Simulation summary

Cu₂ZnO₄ (No. 160), Ga on the Zn site (6-fold site), 1 in 4; r²SCAN; near-Fermi-level density of states (DOS, window half-width ≈ 0.4 eV): 0.734 states/eV per atom
hcp copper, under +1.5% of biaxial strain in the (0001) plane; GGA-PBEsol; near-Fermi-level density of states (DOS, window half-width ≈ 0.4 eV): 0.325 states/eV per atom
Ca₃Ag₂Zn₂P₄ (No. 164); HSE; near-Fermi-level density of states (DOS, window half-width ≈ 0.4 eV): 0.026 states/eV per atom
Ti₇Cu₃Al₄ (No. 99), Sn on the Al site (site 2 of 4), 25% Sn; LDA; near-Fermi-level density of states (DOS, window half-width ≈ 0.4 eV): 1.024 states/eV per atom
Ba₂Pd₄GaSb₃ (No. 115), neutral Sb vacancy (4-fold site), 30-atom cell; GGA-PBEsol; near-Fermi-level density of states (DOS, window half-width ≈ 0.4 eV): 0.579 states/eV per atom
Pt₂Al₃ (No. 164); HSE; near-Fermi-level density of states (DOS, window half-width ≈ 0.4 eV): 0.168 states/eV per atom
Hf₂AgCu (No. 99), neutral interstitial B, 32-atom cell; HSE; near-Fermi-level density of states (DOS, window half-width ≈ 0.4 eV): 0.360 states/eV per atom
TaSn₂S₄Se₂ (No. 164), neutral Sn self-interstitial, 36-atom cell; r²SCAN+D3(BJ); near-Fermi-level density of states (DOS, window half-width ≈ 0.4 eV): 0.250 states/eV per atom